Simulation summary

Within LDA, a F$_{O}$ center (site 5 of 5) in ordered Ge$_{0.5}$Si$_{0.5}$O$_2$ (space group C2) (1 out of 24) (remark: doubtful: it includes the strain energy of another functional's geometry) is found to have an energy of substitution of 2.61 eV.

Within r2SCAN+D3(BJ)+SOC, a Cl$_{S}$ center (next to 1 Ge and 2 Sn) in ordered Sn$_{0.5}$Ge$_{0.5}$S$_{1.5}$Se$_{0.5}$ (space group C2/m) (1 out of 12) (remark: doubtful: it includes the strain energy of another functional's geometry) is found to have an energy of substitution of -0.82 eV.

P substituting for Se in PtSeTe (space group P3m1) (1 in 9) was studied in PET-MAD-S 1.6 (machine-learned potential), where its energy of substitution equals 0.55 eV.

Within optB88-vdW, Hf substituting for Sc in YScIn2N4 (space group R-3m) (1 in 4) (remark: doubtful: it includes the strain energy of another functional's geometry) is found to have an energy of substitution of 1.10 eV.

W substituting for V (8-fold site) in V5Si3 (space group P63/mcm) (1 in 20) was studied in PET-OMat-S (machine-learned potential), where its energy of substitution equals 0.98 eV.

A S$_{N}$ center (site 2 of 4) in Si$_2$GeN$_4$ (space group P2$_1$/m) (1 out of 16) was studied in r2SCAN (remark: doubtful: it includes the strain energy of another functional's geometry), where its energy of substitution equals 4.95 eV.

Within PBEsol, an Al$_{Ge}$ center in ordered Ge$_{0.125}$Si$_{0.875}$ (space group R3) (1 out of 4) is found to have an energy of substitution of 0.30 eV.

Within r2SCAN, a Te$_{As}$ center (next to 3 Al and 1 Ga) in AlGa$_2$As$_2$Sb (space group P3m1) (1 out of 8) (remark: doubtful) is found to have an energy of substitution of 1.00 eV.